We ran transition-state theory on optB88-vdW//r2SCAN+rVV10 on isopropoxodimethylaluminium adsorbed on methylated amorphous SiO2 with 2.8 × 10¹⁴ Si-CH3/cm² and 1.4 × 10¹⁴ OH/cm² (SiOCH model) (surface cell area 1.45 nm², p = 10 Pa) (remark: not checked against measurements; one patch of a glass that a learned potential made; the slab may have a lower form) and found that its log10 θ_mol,eq (fractional, non-reactive) at 250 °C is -5.8.
We ran transition-state theory on r2SCAN+rVV10 on bis(ethylcyclopentadienyl)ruthenium adsorbed on a full inhibitor layer of acetylacetone (enol) (bound by Hacac → C5H7O2* + ½ H2; 2.5 per nm²) on clean (0001) surface of ruthenium (surface cell area 1.57 nm², p = 10 Pa) (remark: not checked against measurements; with estimated vibrations) and found that its log10 θ_mol,eq (fractional, non-reactive) at 250 °C is -6.1.
When H2 adsorbed on a full inhibitor layer of methanesulfonic acid (bound by MeSO3H → CH3SO3* + ½ H2; 6.1 per nm²) on clean (110) surface of tungsten (surface cell area 1.48 nm², p = 10 Pa) is calculated with transition-state theory on r2SCAN+rVV10 (remark: this method missed its lab check on layers' densities and losses), the log10 θ_mol,eq (fractional, non-reactive) at 250 °C is -7.7.
When Mo(CO)6 adsorbed on a full inhibitor layer of 2,2,6,6-tetramethyl-3,5-heptanedione (enol) (bound by Hthd + OH* → C11H19O2* + H2O; 1.8 per nm²) on amorphous Al2O3 with 7.2 OH per nm² (1.11 nm² cell, gas at 10 Pa) is calculated with transition-state theory on optB88-vdW//r2SCAN+rVV10 (remark: not checked against measurements; one patch of a glass that a learned potential made; the slab has a lower form; with estimated vibrations), the log10 θ_mol,eq (fractional, non-reactive) at 250 °C is -8.1.
When H2 adsorbed on a full inhibitor layer of (dimethylamino)trimethylsilane (bound by SiMe3(NMe2) + H* → SiC3H9* + C2H7N; 2.0 per nm²) on OH/NH-covered β-Si3N4(0001), with 6.0 OH nm⁻² and 6.0 NH nm⁻² (surface cell area 1.50 nm², p = 10 Pa) is calculated with transition-state theory on ωB97M-V//r2SCAN+rVV10 (remark: r2SCAN+rVV10 missed its lab check on layers' densities and losses; the slab has a lower form), the log10 θ_mol,eq (fractional, non-reactive) at 250 °C is -6.9.
When chlorotrimethylsilane adsorbed on amorphous HfO2 surface with an OH density of 6.7 nm⁻² (surface cell area 1.19 nm², p = 10 Pa) is calculated with transition-state theory on ωB97M-V//r2SCAN+rVV10 (remark: not checked against measurements; one patch of a glass that a learned potential made), the log10 θ_mol,eq (fractional, non-reactive) at 250 °C is -3.9.
We ran transition-state theory on rev-vdW-DF2//r2SCAN+rVV10 on HfCl4 adsorbed on a full inhibitor layer of butanethiol (bound by BuSH → C4H9S* + ½ H2; 5.6 per nm²), less one molecule per cell, on TiN (100), bare (surface cell area 1.78 nm², p = 10 Pa) (remark: not checked against measurements; the reference layer relaxed to a lower form; with estimated vibrations) and found that its log10 θ_mol,eq (fractional, non-reactive) at 250 °C is -10.7.
We ran transition-state theory on r2SCAN+rVV10 on tricarbonyl(trimethylenemethane)ruthenium adsorbed on a full inhibitor layer of hexafluoroacetylacetone (enol) (bound by Hhfac → C5HO2F6* + ½ H2; 2.7 per nm²), less one molecule per cell, on clean (111) surface of copper (surface cell area 1.48 nm², p = 10 Pa) (remark: not checked against measurements; the inhibitors move aside, over an unknown barrier; with estimated vibrations) and found that its log10 θ_mol,eq (fractional, non-reactive) at 250 °C is -0.8.